Task: estimate the r²SCAN result for Ni$_8$RhSe$_8$ (nickel rhodium selenide) (No. 225).
Answer: atomic volume 17.0 Å³/atom

Task: estimate the r²SCAN result for CuPtIrS4 (Imma).
Answer: atomic volume 17.4 Å³/atom

Task: estimate the r2SCAN+rVV10 result for C$_{20}$H$_{12}$CuN$_2$O$_4$ (No. 14).
Answer: atomic volume 11.0 Å³/atom

Q: What does r²SCAN give for CaCu$_2$Al$_3$ intermetallic (No. 191)?
A: The atomic volume is 16.9 Å³/atom.

Task: estimate the r²SCAN result for PrMnSi (praseodymium manganese silicide) (No. 129).
Answer: atomic volume 21.4 Å³/atom

Task: estimate the r2SCAN+rVV10 result for Na2PaBr6 (P-31c).
Answer: atomic volume 32.1 Å³/atom

Task: estimate the r2SCAN+rVV10 result for In$_2$GaI$_8$ (indium gallium iodide) (No. 12).
Answer: atomic volume 40.9 Å³/atom

Task: estimate the r²SCAN result for Rb$_2$Mg$_5$Pb$_3$ intermetallic (No. 139).
Answer: atomic volume 31.2 Å³/atom